| Crystal | Symmetry | Method | Result |
|---|---|---|---|
| Ti5Ga3 | P63/mcm, No. 193 | DFT (r2SCAN) | stiffness matrix element C11 254 GPa; stiffness matrix element C12 92.7 GPa; stiffness matrix element C13 50.3 GPa; stiffness matrix element C33 240 GPa; stiffness matrix element C44 84.3 GPa |
| ZnCoGeO4 | P4122, No. 91 | r²SCAN+U | Zn 3d PDOS per atom integrated over occupied states 9.9; DOS-weighted average of E − E_VBM over occupied Zn 3d states -4.57 eV; Co 3d PDOS per atom integrated over occupied states 7.2; DOS-weighted average of E − E_VBM over occupied Co 3d states -2.63 eV; Ge 4s PDOS per atom integrated over occupied states 0.6; DOS-weighted average of E − E_VBM over occupied Ge 4s states -8.28 eV |
| cubic Laves phase TbMn2 | - | DFT (r2SCAN) | unscreened intraband plasma energy 1.54 eV; lowest volume plasmon energy Ep 6.76 eV; localised surface plasmon Q factor (−ε1/ε2) for 633 nm light 0.17; solar absorptivity of the opaque material 45 %; daylight transmittance of a 10 nm film 31 %; interband ε2 averaged over 800–2500 nm 36 |
| SrIn3 | Cmcm | DFT (r2SCAN) | interband ε2 at 3 eV 12; interband ε2 at 5 eV 3.0 |